Na2NpO2Cl4 (C2/m) by HSE06 → theoretical band gap 3.4 eV
NaNiRuF6 (C2/m) by HSE06 → theoretical band gap 2.5 eV
RbAg2NbCl8 (P-1) by HSE06 → theoretical band gap 1.0 eV
C9H9FN2O (P-1) by r²SCAN+rVV10 → theoretical band gap 3.0 eV
Hf2FeSi (Cmcm) by r2SCAN → theoretical band gap 0.0 eV
HfSn2F8 (C2/m) by GW (G0W0@r²SCAN) → theoretical band gap 6.9 eV
CaLa3Mn4O12 (Pm) by HSE06 → theoretical band gap 0.0 eV
USiPO (Pmc21) by HSE06 → theoretical band gap 0.4 eV
NaFeTi3O8 (Cm) by HSE06 → theoretical band gap 3.9 eV
Mg2ZnSnF8 (Cmmm) by HSE06 → theoretical band gap 4.8 eV
V4O5F7 (P1) by r²SCAN+U → theoretical band gap 1.5 eV
BaMnV2O8 (P-3) by HSE06 → theoretical band gap 3.7 eV
MnTa3S6 (P6322) by HSE06 → theoretical band gap 0.0 eV; vs lab value: band gap = 0 eV (metallic, no gap)
zirconium dioxide (Pnma) by r2SCAN → theoretical band gap 4.4 eV; vs lab value: ZrO2 (phase not stated): band gap = 5.8 eV (indirect)
Cs3Cu2MnCl8 (P21/m) by HSE06 → theoretical band gap 0.0 eV
Ba2Ni2US5 (C2/m) by HSE06 → theoretical band gap 1.1 eV
γ-TeO2 (P212121) by HSE06 → theoretical band gap 4.2 eV; vs lab value: TeO2 (amorphous): optical gap = 3.79 eV (UV optical absorption)
AgCr(PO4)2 (P-1) by HSE06 → theoretical band gap 1.6 eV
Sr4Ru3O10 (Cmce) by HSE06 → theoretical band gap 0.0 eV
Na2Ca3CeSe6 (C2/m) by HSE06 → theoretical band gap 1.9 eV
Ca3CmTi4O12 (Pm) by r²SCAN+U → theoretical band gap 0.0 eV
lithium iron(III) oxide (Pna21) by r²SCAN+U → theoretical band gap 3.5 eV
Y6CoCl10 (P-1) by r²SCAN+rVV10 → theoretical band gap 0.3 eV
ordered Ag2Ga0.5Al0.5 (P-1) by r2SCAN → theoretical band gap 0.0 eV
H2S (Pbcm) by HSE06 → theoretical band gap 5.7 eV
Na6O(PO4)Br (F-43m) by r2SCAN → theoretical band gap 3.0 eV
Pb2AcPaS6 (R3) by HSE06 → theoretical band gap 2.7 eV
V6O7F5 (P1) by HSE06 → theoretical band gap 1.7 eV
Si2O3Cl2 (R-3) by HSE06 → theoretical band gap 7.3 eV
SmSbTe (P4/nmm) by HSE06 (remark: 4f levels left out) → theoretical band gap 0.0 eV
H3PO4 (P21/c) by HSE06 → theoretical band gap 8.0 eV
CdAl4S7 (Pmn21) by HSE06 → theoretical band gap 3.8 eV